First-principles data

Calculations on half-Heusler HfNiSi with DFT (PBE) (remark: doubtful) yield an εs of 24.